Ca2InS2I3 (C2/m) was studied in r2SCAN+rVV10, where its ρ equals 3.88 g cm⁻³ and its E_coh equals 3.75 eV/atom. Within r2SCAN+rVV10, MgGeTe2 (R-3m) is found to have a ρ of 5.52 g cm⁻³ and an E_coh of 3.19 eV/atom. the Sc-Re-Al compound ScReAl (Imma) was studied in PBEsol, where its ρ equals 8.49 g cm⁻³ and its DOS at the Fermi level equals 0.72 per eV per atom. Within PBEsol, L21 ScNi2In is found to have a ρ of 7.79 g cm⁻³ and a DOS at the Fermi level of 0.60 per eV per atom.